Calculated properties

Cs3Mg2Cl7 (space group I4/mmm), electrons by r²SCAN+SOC → 900 K Seebeck coefficient when doped to 1e+18 carriers per cubic centimeter -538 μV K⁻¹, 900 K Seebeck coefficient when doped to 1e+19 carriers per cubic centimeter -341 μV K⁻¹, 900 K Seebeck coefficient when doped to 1e+20 carriers per cubic centimeter -156 μV K⁻¹
DyAgTe2 (space group P-421m), holes by HSE06 → 900 K Seebeck coefficient when doped to 1e+18 carriers per cubic centimeter 588 μV K⁻¹, 900 K Seebeck coefficient when doped to 1e+19 carriers per cubic centimeter 394 μV K⁻¹, 900 K Seebeck coefficient when doped to 1e+20 carriers per cubic centimeter 228 μV K⁻¹, 900 K Seebeck coefficient when doped to 1e+21 carriers per cubic centimeter 126 μV K⁻¹